* I4₁/amd TbPO₄ (110) covered by P4₁2₁2 TeO₂ (101): r2SCAN+rVV10 work per unit area to separate the interface into two free surfaces 0.73 J m⁻², closest atomic contact across the interface 2.25 Å, interface dipole (ID) -0.78 eV
* Cm InGa₃N₄ (010) [wurtzite (11-20)] covered by Imm2 Cu₂GeTe₃ (010): r2SCAN+rVV10 (remark: this method failed a lab check: work of separation) work per unit area to separate the interface into two free surfaces 0.83 J m⁻²
* Fm3̄m SrPo (100) covered by Fm3̄m ErSb (100): r2SCAN+rVV10 closest atomic contact across the interface 3.38 Å, interface dipole (ID) 0.41 eV
* largely disordered Cd on amorphous ZrO2 with 4.5 O/nm² between them: r²SCAN (remark: a learned potential made the glass) vacuum work function of the separated metal slab 5.063 eV
* P-4m2 InGaP2(100) [zincblende (110)] on P-4m2 Si3Ge(112) [diamond structure (110)], fit 2: r2SCAN+rVV10 with HSE06 band edges (remark: not checked against measurements) VBO (film − the substrate) -0.45 eV, CBO (film − the substrate) 0.50 eV
* AlₓGa₁₋ₓAs (x = 0.625)/InₓAl₁₋ₓP (x = 0.3125) on a (001) Al₀.₆₂₅Ga₀.₃₇₅As substrate: HSE06 + SOC CBO (second layer − the first layer) -0.347 eV, VBO (first layer − the second layer) 0.448 eV, calculated band gap of the first layer 1.969 eV, calculated band gap of the second layer 2.070 eV
* a-Sn₀.₆Ta₀.₄O₂.₂ gate dielectric on 4H-SiC: r2SCAN with hybrid band edges (remark: a learned potential made the glass; this method failed a lab check: barrier for electrons) CBO (insulator − the semiconductor) -0.918 eV
* Fd-3m Ca2Ta2O7(110) on F-43m GaP(110): r2SCAN+rVV10 with HSE06 band edges VBO (film − the substrate) -1.64 eV, CBO (film − the substrate) -0.14 eV